* ZrB2 (zirconium boride) [P6/mmm, hexagonal], Bi_B: PBEsol on r2SCAN geometries (remark: not checked against measurements; may not be converged with the cell's size) solution energy of Bi relative to bulk Bi and bulk B 9.77 eV
* InGaZnO4 (indium gallium zinc oxide) [P2/m, monoclinic], Sn_Ga-V_In complex, ordered cation arrangement, at the In site with 6 O nearest neighbours, mean distance 2.19 Å, net magnetization 2 μB in charge state 0 and 1 μB in charge state -1: HSE06 (remark: one charge is never the lowest (negative U); the same atoms are lower as another defect) mass-weighted displacement ΔQ between charge states 0 and -1 2.99 amu^½ Å, peak atomic displacement for the 0/-1 charge-state pair 0.19 Å
* Mo2C (molybdenum carbide) [Pbcn, orthorhombic], bound F–vacancy pair, with the vacancy on the Mo site,, F with 3 Mo and 1 C neighbors, incl. Mo vacancy formation, μ_F from HF with H2 as product, μ_Mo from pure Mo: PBEsol on rescaled r2SCAN geometries (remark: not checked against measurements) energy of solution ΔE_sol (ZPE not included) 4.09 eV, zero-point-corrected dissolution energy (zero-point term from r²SCAN) 4.04 eV
* the reaction Pt(CH3)2(cod)(g) + 45/4 O2(g) → Pt(s) + 10 CO2(g) + 13/2 H2(g) + 5/2 H2O(g), cod: 1,5-cyclooctadiene: optB88-vdW//rev-vdW-DF2 (remark: this method missed its lab check, putting depositions too far uphill) reaction energy without zero-point or thermal corrections -44.81 eV, reaction free energy at 200 °C with each gas at 1 bar -49.55 eV, reaction free energy at 300 °C with each gas at 1 bar -50.34 eV, reaction free energy at 400 °C with each gas at 1 bar -51.16 eV
* clean (110) facet of In0.5Ga0.5As, etch step (*As)(*Br)GaBr2 → the surface without it + GaBr3(g) (GaBr3 leaving; once the site has reacted with 3 Br2), 1.46 nm² supercell: r2SCAN+rVV10 (remark: not checked against measurements; no saddle was found; the alloy is an ordered stand-in) forward barrier height ΔE‡ 1.12 eV, effective barrier (largest energy rise from an earlier to a later state along the pathway, including desorption) 1.12 eV
* In-Ga-Zn oxide (amorphous, 10:1:1 metal atomic ratio), 11 O atoms (those within 4 Å of the defect) at an O vacancy (charge 0; the missing O was bonded to 2 In, 1 Ga and 1 Zn; nearest metals In at 1.4 Å, Ga at 1.7 Å, In at 2.5 Å, Zn at 2.6 Å and In at 3.5 Å): r²SCAN (remark: not checked against measurements; a learned potential made the glass) mean O 1s binding energy shift in the initial-state approximation, relative to the same atoms without the defect -0.02 eV
* HfCp(NMe2)3 adsorbed on hydroxylated β-Ga2O3(010), with 5.8 terminal OH and 5.8 bridging OH per nm², coverage 0.73 per nm², intact: rev-vdW-DF2//r2SCAN+rVV10 (remark: not checked against measurements; at best metastable, as a reacted form is lower in r2SCAN+rVV10) binding energy to the surface (negative if bound) -1.08 eV
* gas-phase reaction LaCp2Me → LaCp2 + Me: PBE0-D3(BJ) (remark: not checked against measurements) ΔS_rxn at 298 K and 1 bar 147 J/(mol K)
* In-Ga-O in the amorphous phase (In:Ga at. ratio 1:2), nearest metal to an H on metal at an O vacancy holding one H (charge +1): LAK ΔSCF on r2SCAN geometries (remark: not checked against measurements; a learned potential made the glass; some sites aren't minima in HSE06; some sites include a lasting rearrangement of the glass) Ga 2p XPS BE shift variability between sites where the probed atom is Ga (1 SD, n = 21) 0.24 eV
* m-HfO2, N_O-Ta_Hf complex, charge -1, spin 1/2, on the O site with 4 Hf at a mean 2.20 Å, about C1 symmetry, nucleus: O with 3 Hf at 2.14 to 2.22 Å and 1 Ta at 2.18 Å, 2.18 Å from the atom with the most spin: r2SCAN on HSE06 geometries oxygen-17 quadrupole coupling constant (QCC) -1.47 MHz, Voronoi spin population of the atom 0.050 electrons
* adsorbate-free Ta(110), Cl atom (in ClW; bonded to W) of reacted WCl5 (split into ClW (on Ta) and 4 × Cl (on Ta)), adsorbed at a surface density of 0.81 × 10¹⁴ per cm²: PBEsol ΔSCF on r2SCAN+rVV10 geometries (remark: its lab check passed, but had no case like this; other products may be lower) Cl 2p3/2 core-level binding energy relative to E_F (calibrated against one experimental peak) 198.29 eV
* gas-phase SiHCl3 activation by Ni(CO)3 through oxidative addition to yield NiH(SiCl3)(CO)3: collision-limit rate theory on CCSD(T)//ωB97X-D3(BJ) (remark: the same calculation in ωB97M-V missed its lab check on rates; no saddle was found, and the real rate may be far lower; may be far slower at low pressure; the bond is only partly broken in the product) upper bound on log10(k_∞/cm³ molecule⁻¹ s⁻¹) at 100 °C -9.6, upper bound on log10(k_∞/cm³ molecule⁻¹ s⁻¹) at 200 °C -9.8, upper bound on log10(k_∞/cm³ molecule⁻¹ s⁻¹) at 300 °C -10.4, upper bound on log10(k_∞/cm³ molecule⁻¹ s⁻¹) at 400 °C -10.9
* interstitial H defect in the near-interface region of a HfO2/SiO2/Si0.75Ge0.25(001) stack with the Si0.75Ge0.25 strained to match Si, 3.7 Å into the Si0.75Ge0.25 from interface 1, the upper (001) face of Si0.75Ge0.25 against SiO2, bonded to 2 Si at charge +1, bonded to 1 Si at charge -1: TASK (remark: one site in one model; shallow levels aren't counted) stable charge state q at E_F = E_V (Si0.75Ge0.25) 1 e, thermodynamically stable charge state at E_F = E_CBM in Si0.75Ge0.25 -1 e
* Mo((CH3)3CN)2Cl2* → Mo((CH3)3CN)Cl2* + (CH3)3CN* on Mo(110) with 11.4 H nm⁻² preadsorbed, 1.75 nm² surface supercell: harmonic transition-state theory on r2SCAN+rVV10//rev-vdW-DF2 (remark: the same calculation in rev-vdW-DF2 missed its lab check on clean surfaces' barriers; may be too fast, as any rise to the separated fragments isn't counted) log10 of the forward rate constant in s⁻¹ at 200 °C 4.9, log10 of the forward rate constant in s⁻¹ at 300 °C 6.1, log10 of the forward rate constant in s⁻¹ at 400 °C 6.9, log₁₀ of the reaction probability per gas-surface collision at 300 °C, without blocking by the layer 0.0
* reaction Cu(hfac)(cod)* → Cu(cyclo[CCH2CH2CHCHCH2CH2CH])(hfac)* + H* on Al-terminated θ-CuAl2(001) precovered with 21.9 Cu per nm², 1.83 nm² cell, cod: 1,5-cyclooctadiene, hfac: hexafluoroacetylacetonate: harmonic transition-state theory on optB88-vdW//rev-vdW-DF2 (remark: the same calculation in rev-vdW-DF2 missed its lab check on clean surfaces' barriers; the surface itself rearranges; counts from the reactant's rearranged layer; the layer is metastable; may be too fast, as any rise to the separated fragments isn't counted) log10 of the fraction of gas-phase collisions with the surface that lead to reaction at 300 °C 0.0
* IrSi (iridium silicide) [Pnma, orthorhombic], Mn diffusing interstitially, c > a > b: RPBE on r2SCAN geometries μ(Mn) in the lowest-energy state 1.93 Bohr magnetons
* interstitial H in amorphous In-Ga-Zn oxide (In:Ga:Zn = 2:1:3), 162-atom sample no. 7: HSE06 (relaxed in HSE06) + transition-state theory with r2SCAN prefactors (remark: a learned potential made the glass; the activation energy is too high, to judge by measurements) log10 of the diffusion pre-exponential factor D_0 in cm²/s, charge state +1, 100 to 400 °C -1.8
* transition structure for formation of Rh(C2H5)F5 and Zn(C2H5)F via gas-phase ligand exchange of RhF6 with Zn(C2H5)2, quartet path, step 2 of 2: ωB97X-D3(BJ) Zn–F separation for the bond created by the reaction 1.78 Å, Zn-F MBO (bond formed on reaction) 0.81
* 4H-SiC, N_C-V_C complex, h and k C sites, moment 0 μB for q = +1 and 1 μB for q = 0, metastable structure for q = +1: r2SCAN + one-dimensional multiphonon theory with HSE06 coupling (remark: from an extrapolated curve; other routes probably dominate; such values missed their lab check badly, and real capture can be far faster) electron capture cross-section σ_n at room temperature via direct multiphonon emission, defect charge q = +1 before capture 1.6e-18 cm², direct nonradiative multiphonon hole capture cross section at room temperature, initial charge state 0 3.2e-17 cm²
* Ge(100)-(2×1), with one H on each dimer atom, band of the symmetric C-H stretch of CH3 bonded to C (3 modes per cell) at the reacting site after the step Ge-H* + Hf(NEtMe)4 → Ge-Hf(NEtMe)3* + HNEtMe, 1.3 nm² cell: r2SCAN+rVV10 (remark: not checked against measurements; the product may have lower forms) infrared band strength per cell for out-of-plane polarisation 50 km/mol
* elementary step Ni(CH2CHCH2)2(ads) + H(ads) → Ni(CH2CHCH2)(ads) + CH3CHCH2(ads) on NiSi(111) (Ni/Si termination) precovered with 2.6 H atoms/nm², 1.16 nm² surface supercell: harmonic transition-state theory on r2SCAN+rVV10//rev-vdW-DF2 (remark: the same calculation in rev-vdW-DF2 missed its lab check on clean surfaces' barriers; the layer rearranges into a higher form than its reference, and a lower one may exist; may be too fast, as any rise to the separated fragments isn't counted) lg(k_f/s⁻¹) at 200 °C, site-normalised, unit coverages 6.7, lg(k_f/s⁻¹) at 300 °C, site-normalised, unit coverages 7.9, lg(k_f/s⁻¹) at 400 °C, site-normalised, unit coverages 8.8
* gaseous Os(C11H16)(acac)2 (C11H16 has SMILES CC1=CCC2CC1CC=C2C), from the crystalline phase in C2/c with Z_prim = 4, hypothetical structure borrowing the Ru analogue's packing: rev-vdW-DF2 dipole moment 2.36 D, average length of the Os–O bonds 2.079 Å, average length of the Os–C bonds 2.184 Å
* Pca2₁ Hf0.5Zr0.5O2 with 3.12% Sr on cation sites, compensated by vacancies on 1.56% of O sites, -1% biaxially strained (111) film, disorder represented by a single Zr16Hf15SrO63 SQS, concerted polarization flip via Pbcm as the oxygens pass between cations from one side of their plane to the other: r2SCAN+rVV10 cell volume per cation at the saddle point 32.82 Å³, calculated band gap E_g (at the transition state) 3.95 eV
* gas-phase abstraction Ru(CH2CHCH2)2(cod) + H → Ru(cyclo[CH2CH2CHCHCH2CHCHCH])(CH2CHCH2)2 + H2, cod: 1,5-cyclooctadiene: transition-state theory with Eckart tunneling on PW6B95-D3(BJ)//ωB97X-D3(BJ) (remark: not checked against measurements) log10 k_HPL at 100 °C (k in cm³/molecule/s) -11.4, log10 k_HPL at 200 °C (k in cm³/molecule/s) -11.2, log10 k_HPL at 300 °C (k in cm³/molecule/s) -11.0, log10 k_HPL at 400 °C (k in cm³/molecule/s) -10.9
* In-Ga-Zn oxide (amorphous, 1:3:2 metal atomic ratio), O atom (bonded to 1 In, 1 Ga and 2 Zn; 2.78 Å from the defect) at an O vacancy (charge +2; the missing O was bonded to 2 Ga and 1 Zn; nearest metals Ga at 1.9 Å, Zn at 2.1 Å, Ga at 2.6 Å, Ga at 3.2 Å and Zn at 3.3 Å): LAK on r2SCAN geometries (remark: such values missed their lab check; a learned potential made the glass) oxygen-17 quadrupolar coupling C_Q -3.94 MHz
* In-Ga-Zn oxide (amorphous, 4:2:3 metal atomic ratio), O atom (bonded to 3 In and 1 Zn; 3.48 Å from the defect) at an O vacancy (charge 0; the missing O was bonded to 2 In and 2 Zn; nearest metals Zn at 1.8 Å, In at 1.9 Å, Zn at 2.1 Å, In at 2.4 Å and Ga at 3.4 Å): r²SCAN (remark: not checked against measurements; a learned potential made the glass; with the core hole its sign may differ) ΔE_B(O 1s, initial state) with respect to the pristine-film O average -0.40 eV, O 1s binding energy shift in the initial-state approximation, relative to the same atom without the defect -0.22 eV
* Pca2_1 Hf0.5Zr0.5O2(001) ferroelectric capacitor with Si-terminated CoSi2(001) electrodes under short-circuit boundary conditions, 8 cation planes thick, ordered alloy, fluorite-type CoSi2 strained to fit the film, abrupt single-domain model, polarization counted from cubic fluorite, with 1/2 O removed and 1/2 N added for each outermost cation at its top interface, polarized away from the top interface, at the interface that the polarization points away from: r2SCAN+rVV10 (remark: not checked against measurements; the electrode is strained by up to 5.1%) Hf(film)–Si(electrode) contacts per unit interface area 11.4 per nm², smallest interatomic separation between film-side Hf and electrode-side Si 2.88 Å, average Hf(film)–Si(electrode) contact distance 3.20 Å, Zr(film)–Si(electrode) contacts per unit interface area 11.4 per nm², smallest interatomic separation between film-side Zr and electrode-side Si 3.00 Å, average Zr(film)–Si(electrode) contact distance 3.21 Å
* the reaction SiH3CH3* → CH3* + SiH3* on Si-terminated tetragonal WSi2(112) precovered with 18.5 W per nm², 1.24 nm² cell: harmonic transition-state theory on rev-vdW-DF2 (remark: this method missed its lab check on clean surfaces' barriers; an adsorbed state may be short-lived; it may split as it lands; the layer is metastable; only an estimate, as no saddle converged; further bonds break past the saddle) log10 of the forward rate constant in s⁻¹ at 200 °C 12.2, log10 of the forward rate constant in s⁻¹ at 300 °C 12.2, log10 of the forward rate constant in s⁻¹ at 400 °C 12.2
* NiAl intermetallic [Pm-3m, cubic], randomly distributed Ge_Al substitutional defects, 25.0 defects per 100 lattice sites, i.e. 50% of the Al sublattice: PBEsol root-mean-square displacement of atoms from their ideal lattice positions 0.10 Å, largest principal lattice strain in any cell vs. the perfect crystal at the same volume (±2 points) 0.7 %
* monoclinic ZrO2 [P21/c], Ti on Zr's site next to interstitial F, charge -2, spin 1/2, about C1 symmetry, nucleus: O with 2 Zr at 2.04 to 2.07 Å, 1 Ti at 2.13 Å and 1 F at 2.30 Å, 2.13 Å from the atom with the most spin: DD-PBE0 on HSE06 geometries ¹⁷O Fermi contact term 1.52 MHz, electron–nuclear dipolar coupling constant T for ¹⁷O (A∥ = A_iso + 2T) -1.84 MHz, oxygen-17 quadrupole coupling constant (QCC) 2.55 MHz, Voronoi spin population of the atom 0.013 electrons
* zeta-Nb2O5, B_Nb: HSE06 (remark: the host's gap is unsure) trap level E_t − E_v (+3/+2) 0.81 eV, trap depth E_c − E_t (+3/+2) 3.27 eV, trap level E_t − E_v (+2/-2) 1.81 eV, trap depth E_c − E_t (+2/-2) 2.27 eV
* the gas-phase abstraction Cu(P(CH3)3)Cp + NH2 → Cu(P(CH2)(CH3)2)Cp + NH3: PBE0-D3(BJ)//ωB97X-D3(BJ) (remark: the same calculation in ωB97M-V missed its lab check on transition metals' reaction enthalpies) ΔH_rxn at 298 K -30.2 kJ mol⁻¹